Simulation summary

## BaY2CoO5 (space group Pnma), (100) surface, terminated by 2 O, with Y beneath
r2SCAN+U results
filled surface-state level above E_v: 0.36 eV
directionally averaged tensile surface stress: -0.1 N/m

## olivine-type Mg2SiSe4, Si antisite on the Mg site, on the 4a site, fractional coordinates 0, 0, 0
HSE06 results
(2+/+) level relative to the valence band maximum: 0.98 eV
(2+/+) level's depth below the conduction band minimum: 2.08 eV
(+/0) level relative to the valence band maximum: 1.23 eV
(+/0) level's depth below the conduction band minimum: 1.84 eV

## LaPt (space group Cmcm), (010) surface, La-terminated, with Pt beneath
r2SCAN results
WF: 2.48 eV

## Cd0.875Sn0.125S (space group P63mc), random alloy
r2SCAN+rVV10 results
remark: The cell didn't keep the structure that is given, since its atoms moved up to 1.8 Å from their sites, so its values are those of a distorted form
formation energy from the elements: -0.70 eV per atom

## Sr2GaTaO6 (space group I4/m), Ga antisite on the Ta site
HSE06 results
(−/2−) level relative to the valence band maximum: 0.85 eV
(−/2−) level's depth below the conduction band minimum: 4.82 eV

## Sr2V0.25Ir0.75O4 (space group I4/mmm), random substitutional alloy
r2SCAN+U results
⟨d_NN(V–O)⟩: 1.91 Å
⟨d_NN(Ir–O)⟩: 2.01 Å

## chalcopyrite ZnSiAs2, (001) surface, terminated by a half layer of As, with ZnSi beneath
r2SCAN results
unoccupied surface-state position below the conduction band edge: 0.63 eV
directionally averaged tensile surface stress: 1.0 N/m

## LaSb3Te6 (space group P21/m), Te-site N, crystallographic site 2e, x/a = 0.6, y/b = 0.25, z/c = 0.92
r2SCAN+rVV10 with HSE06 band edges results
(0/−) level relative to the valence band maximum: 0.01 eV
(0/−) level's depth below the conduction band minimum: 0.83 eV

## Ag2ScGaSe4 (space group I-4), (101) surface, Se-terminated, with Ga beneath, from the bulk band edges
r2SCAN+rVV10 results
ionization potential (IP): 6.22 eV

## Li5TaO5 (space group C2/m), O-site N, 2d site at (0, 0.5, 0.5)
r2SCAN with HSE06 band edges results
(+/0) level relative to the valence band maximum: 1.33 eV
(+/0) level's depth below the conduction band minimum: 4.04 eV
(0/−) level relative to the valence band maximum: 1.80 eV
(0/−) level's depth below the conduction band minimum: 3.57 eV

## InGa2Te3 (space group C2/m), Te-site O, on the 4i (0.47, 0, 0.68) site
r2SCAN+rVV10 with HSE06 band edges results
remark: further charges may be stable
ZPL energy for hole capture by the -2 charge state: 1.38 eV
reorganization energy for hole capture by the q = -2 defect: 0.29 eV
mean energy of the phonons coupled to hole capture by a centre of charge -2: 16 meV
lower bound on the HR factor for hole capture at charge -2: 18.0
classical NMP hole-capture barrier (initial charge state -2): 1.05 eV
vertical emission energy for radiative hole capture by the -2 state: 1.10 eV

## Ca5V3O12(O2) (space group P63/m), (10-10) surface, ending in Ca over O
r2SCAN results
WF: 4.97 eV

## Y6WO12 (space group R-3), W antisite on the Y site
HSE06 results
(3+/2+) level relative to the valence band maximum: 3.17 eV
(3+/2+) level's depth below the conduction band minimum: 1.37 eV
(2+/+) level's depth below the conduction band minimum: 1.21 eV
(+/0) level relative to the valence band maximum: 3.65 eV
(+/0) level's depth below the conduction band minimum: 0.88 eV

## ThP2 (space group Pnma), (001) surface, ThP-terminated, with P beneath
r2SCAN results
directionally averaged tensile surface stress: -2.9 N/m

## cubic perovskite CsHgF3 (space group Pm-3m), (100) surface, ending in HgF2 over CsF, from the bulk band edges
r2SCAN results
electron affinity χ: 4.90 eV

## EuMo6S8 (space group P-1), (010) surface, terminated by a half layer of Eu, with S beneath
r2SCAN results
outward relaxation of surface Eu atoms relative to the slab center: -1.26 Å

## w-AlN, N vacancy paired with a H interstitial defect
HSE06 results
(0/−) level relative to the valence band maximum: 4.76 eV
(0/−) level's depth below the conduction band minimum: 0.84 eV
(−/2−) level relative to the valence band maximum: 5.27 eV
(−/2−) level's depth below the conduction band minimum: 0.33 eV

## bixbyite Sc2O3, Sc vacancy paired with a H interstitial defect
HSE06 results
remark: the host may rearrange around v_Sc–H_i(+1)
μ_spin(q = +1): 1 μ_B

## CrSbS4 (space group C2/m)
r2SCAN+rVV10 results
unsigned on-site spin magnetic moment (Cr, w/ SOC): 2.67 μ_B

## MgPd2 (space group Pnma)
r2SCAN results
cell volume per atom: 15.3 A^3/atom

## monoclinic As2Te3
r2SCAN+rVV10 results
energy above hull (E_hull): 0.0 meV/atom
cohesive energy: 2.73 eV per atom
mass density: 6.04 g/cm^3
heat of formation with spin-orbit effects included: -0.003 eV per atom
measured: cohesive energy = 2.64 eV per atom (heats of formation), density = 6 g/cm³ (300 K), formation enthalpy = -9 kcal/mol (298 K)

## Ag2CdSiSe3S (space group Cm), S vacancy
r2SCAN+rVV10 with HSE06 band edges results
(2+/0) level relative to the valence band maximum: 0.03 eV
(2+/0) level's depth below the conduction band minimum: 1.49 eV
(0/−) level relative to the valence band maximum: 1.26 eV
(0/−) level's depth below the conduction band minimum: 0.25 eV

## NbCoRuPt (space group Pmmm)
r2SCAN results
distance between the nearest cobalt and platinum atoms: 2.68 Å
distance between the nearest niobium and ruthenium atoms: 2.68 Å

## 4H-SiC, Si-site As
HSE06 results
remark: shallow levels aren't counted
only stable charge state: 1 e

## ThRu2Ge2 (space group I4/mmm)
r2SCAN results
cell volume per atom: 18.2 A^3/atom

## MgTi4N5 (space group Immm), (011) surface, terminated by a half layer of Mg, with N beneath
r2SCAN results
γ_surf: 1.89 J m⁻²

## wurtzite ZnS (space group P63mc), S vacancy
r2SCAN with HSE06 band edges results
remark: further charges may be stable
ZPL energy for hole capture by the +1 charge state: 1.96 eV
reorganization energy for hole capture by the q = +1 defect: 1.14 eV
mean energy of the phonons coupled to hole capture by a centre of charge +1: 16 meV
lower bound on the HR factor for hole capture at charge +1: 68.9
classical NMP hole-capture barrier (initial charge state +1): 0.15 eV
vertical emission energy for radiative hole capture by the +1 state: 0.83 eV

## SrPdSn3 (space group I4mm), dilute Se dopant
r2SCAN results
remark: it replaces Sn; with a chemical potential of -0.09 eV for the replaced atom
solution energy relative to the elemental solute: -0.75 eV

## Ni8Ir (space group I4/mmm), (100) surface, ending in 3 Ni over Ni2Ir
r2SCAN results
γ_surf: 2.38 J m⁻²

## monoclinic Ga2O3, O-site N paired with Ga-site Zn
r2SCAN results
remark: N_O–Zn_Ga(+6) is lower with its parts further apart; N_O–Zn_Ga(+6) may not be converged
metastable (6+/5+) level relative to the valence band maximum: -0.31 eV

## Cu2HgSiTe2Se2 (space group Fmm2), (010) surface, terminated by a half layer of Cu, with Te beneath, from the bulk band edges
HSE06 results
electron affinity χ: 4.96 eV

## cuspidine (Ca4Si2O7F2), F vacancy, crystallographic site 4e, x/a = 0.43, y/b = 0.51, z/c = 0.6
r2SCAN with HSE06 band edges results
remark: further charges may be stable
free-to-bound emission linewidth at 300 K (hole capture in charge state 0): 0.72 eV